{"compound": "WMoS₂Se₂", "space_group": "P6̄m2, No. 187", "method": "PBE+D3(BJ)", "bulk modulus [GPa]": 61}
{"compound": "body-centered tetragonal zinc(II) oxide", "method": "LDA (VWN)", "remark": "doubtful: it includes the strain energy of another functional's geometry", "energy relative to the wurtzite structure [meV/atom]": 37.16}
{"compound": "Zr-Ta-Co-Al compound ZrTaCo₆Al₄", "space_group": "Pmm2, No. 25", "method": "PET-OMat-S (machine-learned potential)", "bulk modulus [GPa]": 162}
{"compound": "L12 PtAu3", "space_group": "Pm-3m", "system": "+1% uniaxial strain along [111], other dimensions held", "method": "EAM (force field)", "energy relative to the unstrained cell [meV/atom]": 1.361, "uniaxial stress, positive in tension [GPa]": 2.491}
{"compound": "V2TaMoP4", "space_group": "P-6m2", "system": "-1% biaxial strain in the (0001) plane", "method": "DFT (PBE)", "volume [Å³/atom]": 14.2}
{"compound": "GdRuGe", "space_group": "Pnma", "method": "PBE+U", "largest spin moment on one atom [μB]": 6.940}
{"compound": "W₃MoSe₆Te₂", "space_group": "Pmm2, No. 25", "system": "+2% uniaxial strain along [001]", "method": "DFT (r2SCAN)", "calculated band gap [eV]": 0.83}
{"compound": "Ge₂BiSb₃Te₈", "space_group": "Cm, No. 8", "system": "+1.5% uniaxial strain along [010]", "method": "SevenNet-l3i5 (machine-learned potential)", "volume [Å³/atom]": 31.1}